Within HSE06 on r2SCAN geometries, a Zn atom (bonded to 4 O; 2.65 Å from the defect) at interstitial H (charge -1; as a hydroxyl; nearest metals Ga at 2.4 Å, Zn at 2.5 Å, Ga at 2.6 Å, Zn at 2.6 Å and Zn at 3.0 Å) in low-density non-crystalline InGaZnO$_4$ (mass density 5.24 g/cm³) (remark: such values missed their lab check; a learned potential made the glass; metals trap two of the electrons, and in HSE06 such forms are almost never as stable as charge +1; includes a lasting rearrangement of the glass) is found to have a ⁶⁷Zn quadrupolar coupling constant C_Q of -25.2 MHz.